Calculated properties

Formula, Space group, System, Theory, Remark, Result
ordered LiTa0.5Nb0.5O3, R-3, uniaxially strained by +1% along [11-20], GGA-PBEsol, doubtful, hole mass (harmonic mean over directions) 1.696 m_e
Ba2SrTi3O9, Pm, -2.4% biaxial strain in the (001) plane, GGA-PBEsol, -, "hole mass (harmonic mean over directions) 1.229 m_e; energy relative to the unstrained cell 11.79 meV/atom; mean in-plane stress, positive in tension -6.723 GPa"